At the r2SCAN-L level, Zn3PdAg (C2/c) shows a volume per atom of 15.1 Å^3/atom.
According to HISS, monoclinic silicon dioxide (C2) has a lowest zone-center optical phonon frequency (negative if imaginary) of 28.65 cm-1.
According to DFT-HSE06, tetragonal ScPt₂Ga (P4/mmm) has a bulk elastic modulus of 167 GPa.
At the DFT-r2SCAN level, tetragonal ordered BaW₀.₅Mo₀.₅O₄ (I-4) (remark: doubtful) shows an electron effective mass m* of 2.27 m_e.
At the MACE-MPA-0 (machine-learned potential) level, monoclinic ordered MgYCuAs₀.₅P₁.₅ (Cm) shows a bulk elastic modulus of 58 GPa.
According to DFT-r2SCAN, Ca2SSe (R-3m) (+1.5% biaxial strain in the (0001) plane) has a strain energy of 3.539 meV per atom and an average in-plane stress (tensile positive) of 1.585 GPa.
According to DFT-PBEsol, tetragonal MgZr₄Ag (P4/mmm) has a C33 of 100.0 GPa, a C44 of 48.27 GPa, a direction-averaged Drude plasma frequency of 4.037 eV, an intraband plasma energy for polarisation parallel to the basal plane of 4.101 eV, a c-axis unscreened plasma energy of 3.907 eV and a direction-averaged ρλ of 11.72 10⁻¹⁶ Ω m².
According to DFT-HSE06, Ru2IrNi (Pmm2) has a theoretical energy gap of 0.00 eV.